DFT results

Within ωB97X-D3(BJ), the Nb(CH3)3Cl + SiH3Cl abstraction channel of the gas-phase Nb(CH3)3Cl2 + SiH3 reaction is found to have a molar reaction entropy ΔrS at T = 298 K and p = 1 bar of 32.1 J/(mol K) and a ΔZPVE from reactants to products of 0.9 kJ mol⁻¹.
Within r²SCAN, vacancy-assisted Rh migration in cubic AlNi (Pm-3m) (on Ni's site, paired with a vacancy of Ni) (remark: not checked against measurements; activation energies built on it missed their lab check) is found to have an activation energy for migration in three dimensions of 3.18 eV and a highest saddle-point energy for solute jumps, relative to the most stable solute–vacancy pair of 3.18 eV.
The N–vacancy complex (N(O)–V(Mg)) in rock-salt MgO (in its lowest form at each charge) was studied in HSE06 (remark: the supercell may bias an open shell's anisotropy; not checked against measurements), where its shift of the defect formation energy on -1.5% hydrostatic volume change, q = -2, Fermi level pinned at the valence band maximum equals 111 meV, its shift of the defect formation energy on +1.5% hydrostatic volume change, q = -2, Fermi level pinned at the valence band maximum equals -115 meV, its formation energy shift for q = -2 at EF = EV under -2% in-plane biaxial strain on (001), energetically preferred orientation equals 43 meV, its formation energy shift for q = -2 at EF = EV under +2% in-plane biaxial strain on (001), energetically preferred orientation equals -334 meV, its formation enthalpy change of the defect in charge state -2 with uniaxial loading along [110] to -1% strain, preferred orientation, Fermi energy at the valence-band edge equals -28 meV and its formation enthalpy change of the defect in charge state -2 with uniaxial loading along [110] to +1% strain, preferred orientation, Fermi energy at the valence-band edge equals -154 meV.
a Si dangling bond (backed by one Ge, one O and one Si) near the interface of HfO2/SiO2 on Si0.75Ge0.25(001) strained to Si (0.6 Å into the Si0.75Ge0.25 from interface 1, the upper (001) face of Si0.75Ge0.25 against SiO2, total charge 0, reaction: Si-H → bare Si + H on a nearby anion) was studied in r²SCAN (remark: one path at one site in one model; the products have a lower arrangement; only H's modes are counted; the same calculation in HSE06 missed its lab check), where its ΔE_ZPE‡ (forward, H) equals 0.067 eV, its change in forward barrier height due to zero-point energy, deuterated equals 0.048 eV, its zero-point energy correction to the reverse barrier for hydrogen equals -0.019 eV, its ΔZPE of the reverse barrier with deuterium equals -0.014 eV, its reaction ZPE change, products minus reactants, with ¹H equals 0.087 eV and its zero-point vibrational energy (ZPVE) correction to the energy of reaction, deuterium case equals 0.061 eV.